At the RPBE level, ruthenium substituted for rhodium at the coincidence interface of RhAl(110) and oxygen-terminated alpha-quartz SiO2(0001) (one solute atom per 1.25 nm², with SiO2 strained 0.9% and -1.1% to fit a 10:6 surface-cell match at 0° rotation) (remark: not checked against measurements; an idealized interface, with no sites tried inside the SiO2; the partner has distorted) shows an energy change on moving the solute from a substitutional site in bulk RhAl to the most stable segregation site of 0.47 eV.
According to r2SCAN, Ag substituting for Rh at the Σ3 (112)[1-10] symmetric tilt grain boundary in CsCl-type RhAl (one solute atom per 0.87 nm²) (remark: not checked against measurements) has an energy change on moving the solute from a substitutional site in bulk RhAl to the most stable segregation site of -1.00 eV.